Ag<sub>4</sub>P<sub>3</sub>Se<sub>4</sub> [P-1] by r²SCAN shifted to the HSE06 gap -> long-wavelength refractive index 2.82, ε<sub>∞</sub> 7.97, real part of the complex refractive index at 589 nm 3.29, static electronic birefringence 0.233, birefringence at a wavelength of 589 nm 0.309, direct optical absorption onset E<sub>onset</sub> at 1 μm⁻¹ 2.09 eV
Rb2SnH4 [P21/m] by r²SCAN shifted to the HSE06 gap -> long-wavelength refractive index 1.87, ε<sub>∞</sub> 3.52, real part of the complex refractive index at 589 nm 2.00, static electronic birefringence 0.057, birefringence at a wavelength of 589 nm 0.113, Abbe coefficient 7.3